[HSE06 on r2SCAN geometries] interstitial Rh in amorphous CaMgSi₂O₆, defect charge +2, E_F at mid-gap, mean over cells (lowest-energy site in each) (remark: not checked against measurements; a learned potential made the glass): formation energy with μ_Rh set to the energy of an isolated Rh atom = -2.29 eV
[optB86b-vdW on r2SCAN geometries] iridium monosilicide (space group Pnma, #62), Ge substituting for Ir (GeIr), rich limits from the elemental reference phases or the onset of spontaneous vacancy formation, neglecting secondary compound phases (remark: not checked against measurements): Ge impurity formation energy in the Ir-rich limit, referenced to bulk Ge = 1.84 eV, Ge impurity formation energy in the Si-rich limit, referenced to bulk Ge = 0.54 eV
[optB86b-vdW on r2SCAN geometries] Ta₂AlC (space group P6₃/mmc, #194), Os substituting for Al (OsAl) (remark: not checked against measurements): dissolution energy of Os with elemental bulk Os and Al as reference states = 1.17 eV
[r²SCAN] interstitial Ru in amorphous CaMgSi₂O₆, defect charge +3, E_F at mid-gap, mean over cells (lowest-energy site in each) (remark: not checked against measurements; a learned potential made the glass): insertion energy relative to bulk Ru = 4.08 eV, formation energy with μ_Ru set to the energy of an isolated Ru atom = -2.20 eV
[r²SCAN] niobium disilicide (space group P6₂22, #180), Ge substituting for Nb (GeNb) (remark: not checked against measurements): dissolution energy of Ge with elemental bulk Ge and Nb as reference states = 5.32 eV
[r²SCAN] interstitial Ir in amorphous La₂Hf₂O₇, defect charge +2, E_F at mid-gap, mean over cells (lowest-energy site in each) (remark: not checked against measurements; a learned potential made the glass; the glass settled further in some cells): insertion energy relative to bulk Ir = 3.10 eV, formation energy with μ_Ir set to the energy of an isolated Ir atom = -4.00 eV
[PBEsol on r2SCAN geometries] ScAl (space group Pm3̄m, #221), Ta substituting for Al (TaAl) (remark: not checked against measurements): dissolution energy of Ta with elemental bulk Ta and Al as reference states = 0.69 eV
[PBEsol on r2SCAN geometries] zirconium(III) nitride (space group Fm3̄m, #225), Bi substituting for N (BiN) (remark: not checked against measurements): E_sol(Bi) vs. bulk Bi and N₂ = 11.31 eV
[r²SCAN] TiAlN₂ (space group I4₁/amd, #141), iodine trapped by the nitrogen vacancy, I adjacent to 3 Al, 3 Ti, 10 N (vacancy creation included, I2(g) reservoir, removed N to the pure element) (remark: not checked against measurements; the small cell strains the trapped impurity, raising its energy): solution energy E_sol excluding zero-point energy = 12.85 eV, dissolution energy including zero-point vibrational energy = 12.89 eV
[rev-vdW-DF2 on r2SCAN+rVV10 geometries] non-crystalline TiSi₂O₆, one HCl molecule, most favorable site in one cell, center to nearest glass atom 2.75 Å before insertion, shortest contact after insertion 1.65 Å for H–O (remark: not checked against measurements; a learned potential made the glass; bonds of the glass change; for the intact gas, which may also react with the glass): insertion energy (from the gas phase, negative when bound) = -0.48 eV
[r²SCAN] Ta₄N₃ (space group I4/mmm, #139), carbon trapped by the nitrogen vacancy, lowest-energy N site, C with 6 Ta neighbours, incl. vacancy formation energy, μ(C) from diamond, μ(N) from elemental N (remark: not checked against measurements): solution energy E_sol excluding zero-point energy = 0.86 eV
[r2SCAN+rVV10 on r2SCAN geometries] an extra Mo atom in amorphous Al2SiO5, charge +2, Fermi level at mid-gap, mean over cells' lowest sites (remark: not checked against measurements; a learned potential made the glass): insertion energy relative to bulk Mo = 2.34 eV, formation energy with μ_Mo set to the energy of an isolated Mo atom = -3.65 eV
[PBEsol on r2SCAN geometries] NbN (space group P-6m2), Ca on Nb's site, rich limits set by the pure elements or spontaneous vacancies, ignoring other compounds (remark: not checked against measurements; a structure wasn't relaxed in its final electronic state): Ca impurity formation energy in the Nb-rich limit, referenced to bulk Ca = 2.49 eV, Ca impurity formation energy in the N-rich limit, referenced to bulk Ca = -0.18 eV
[r2SCAN+rVV10 on rescaled r2SCAN geometries] trimolybdenum silicide (space group Pm3̄n, #223), Br at an interstitial site (Brᵢ), preferred site, Br with 1 Si and 3 Mo as neighbors, host Si displaced from regular lattice positions, HBr as Br source and H₂ as by-product (remark: not checked against measurements; the small cell strains the interstitial, raising its energy): solution energy E_sol excluding zero-point energy = 10.51 eV, energy of dissolution (r2SCAN ZPVE included) = 10.53 eV
[PBEsol on r2SCAN geometries] zirconium disilicide (space group Cmcm, #63), Cr substituting for Zr (CrZr), rich limits from the elemental reference phases or the onset of spontaneous vacancy formation, neglecting secondary compound phases (remark: not checked against measurements; may not be converged with the cell's size): Cr impurity formation energy in the Zr-rich limit, referenced to bulk Cr = 3.01 eV, Cr impurity formation energy in the Si-rich limit, referenced to bulk Cr = 0.73 eV
[PBEsol on r2SCAN geometries] ZrB2 (space group P6/mmm), interstitial Pd (remark: not checked against measurements; may not be converged with the cell's size; it pushes an atom of B off its site): heat of solution of Pd from bulk palladium = 7.70 eV
[PBEsol on r2SCAN geometries] interstitial Sn in amorphous Ni₆₀Nb₄₀, seeded in the largest open-volume sites and relaxed, site-averaged (remark: not checked against measurements; a learned potential made the glass): insertion energy relative to bulk Sn = 0.47 eV
[r2SCAN+rVV10 on r2SCAN geometries] interstitial Ta in amorphous Si₃N₄, defect charge +4, E_F at mid-gap, mean over cells (lowest-energy site in each) (remark: not checked against measurements; a learned potential made the glass; the guest binds to a flaw of the glass in some cells): insertion energy relative to bulk Ta = 4.94 eV, formation energy with μ_Ta set to the energy of an isolated Ta atom = -3.37 eV
[DD-PBE0 on r2SCAN geometries] an extra Mg atom in borosilicate glass with four B to 15 Si, charge +1, Fermi level at mid-gap, mean over cells' lowest sites (remark: not checked against measurements; the glass is a bond-switching model): formation energy with μ_Mg set to the energy of an isolated Mg atom = -1.41 eV
[PBE0-D3(BJ) on r2SCAN+rVV10 geometries] non-crystalline WO₃, one H2 molecule, most favorable site in one cell, center to nearest glass atom 2.74 Å before insertion, shortest contact after insertion 2.68 Å for H–O (remark: not checked against measurements; a learned potential made the glass; its cells are open ones, with large voids): insertion energy (from the gas phase, negative when bound) = -0.19 eV
[optB86b-vdW on r2SCAN geometries] dinickel silicide (space group Pnma, #62), Bi substituting for Ni (BiNi), most favorable crystallographically distinct site (remark: not checked against measurements): dissolution energy of Bi with elemental bulk Bi and Ni as reference states = 5.36 eV
[RPBE on r2SCAN geometries] interstitial Ti in amorphous Mo₂C, seeded in the largest open-volume sites and relaxed, site-averaged (remark: not checked against measurements; a learned potential made the glass): insertion energy relative to bulk Ti = 0.01 eV
[rev-vdW-DF2 on r2SCAN+rVV10 geometries] non-crystalline MgAl₂O₄, one H2O molecule, most favorable site in one cell, center to nearest glass atom 2.02 Å before insertion, shortest contact after insertion 1.50 Å for H–O (remark: not checked against measurements; a learned potential made the glass; bonds of the glass change; for the intact gas, which may also react with the glass): insertion energy (from the gas phase, negative when bound) = -1.18 eV
[RPBE on r2SCAN geometries] WN (space group Pm-3m), Rh on W's site, rich limits set by the pure elements or spontaneous vacancies, ignoring other compounds (remark: not checked against measurements): Rh impurity formation energy in the W-rich limit, referenced to bulk Rh = 2.04 eV, Rh impurity formation energy in the N-rich limit, referenced to bulk Rh = 1.56 eV